Calculated properties

amorphous InGaZnO4, In atom (neighbours O at 2.05, 2.07, 2.25, 2.41 and 2.53 Å; nearest metal In at 3.34 Å; 1.97 Å from the defect) at an O vacancy (charge +1; the missing O was bonded to 2 In and 1 Ga; nearest metals In at 1.9 Å, In at 2.0 Å, Ga at 2.6 Å, Ga at 2.7 Å and In at 3.5 Å)
functional: LAK on r2SCAN geometries
remark: not checked against measurements; a learned potential made the glass; the isotropic part lacks core polarization
isotropic ¹¹⁵In HFCC: 1620 MHz
principal value of A(¹¹⁵In) with the smallest magnitude: 1559 MHz
intermediate-magnitude principal value of the ¹¹⁵In hyperfine tensor: 1562 MHz
largest-magnitude eigenvalue of the In-115 hyperfine matrix: 1740 MHz

a-SiO2 (4.1 OH/nm²), reaction C6H15OSi* + H* → C6H16OSi at a full inhibitor layer of butyl(dimethylamino)dimethylsilane (bound by SiMe2(nBu)(NMe2) + H* → SiC6H15* + C2H7N; 2.1 per nm²), simulation cell cross-section 1.45 nm²
functional: rev-vdW-DF2//r2SCAN+rVV10
remark: r2SCAN+rVV10 missed its lab check on layers' densities and losses; one patch of a glass that a learned potential made; the slab has a lower form
reaction energy to the adsorbed products: 1.82 eV
reaction energy to the separated products: 2.71 eV
product desorption energy: 0.88 eV

amorphous indium gallium zinc oxide with an atomic ratio of In:Ga:Zn = 2:1:1, O atom (bonded to 2 Ga and 2 Zn; 2.82 Å from the defect) at an O vacancy holding one H (charge -1; as H on metal; the missing O was bonded to 1 Ga and 2 Zn; nearest metals Zn at 1.6 Å, Ga at 1.6 Å, Zn at 2.2 Å, Zn at 2.6 Å and In at 3.3 Å)
functional: HSE06 on r2SCAN geometries
remark: such values missed their lab check; a learned potential made the glass; the structure isn't a minimum in HSE06; it may ionize in a larger cell; metals trap two of the electrons, and in HSE06 such forms are almost never as stable as charge +1
nuclear quadrupole coupling constant C_Q of ¹⁷O: 2.10 MHz

3C-silicon carbide (F-43m), He_i defect, at the lowest point of the migration energy curve
functional: DFT (PBEsol)
remark: not checked against measurements
elastic dipole P at charge 0, with Pij = P δij (positive for expansion of the host): 5.2 eV